Simulation summary

gaseous MnCp(CO)2(NH3) (name: amminedicarbonyl(cyclopentadienyl)manganese) was studied in ωB97M-V//ωB97X-D3(BJ), where its Mn 3d character of the excess-electron orbital in the fragmented anion equals 39 %, its C 2p character of the excess-electron orbital in the fragmented anion equals 36 %, its O 2p character of the excess-electron orbital in the fragmented anion equals 20 %, its contribution from outside the free atoms' occupied shells to the added electron's orbital in the fragmented anion equals 4 % and its √⟨r²⟩ for the orbital holding the added electron in the fragmented anion equals 1.8 angstrom.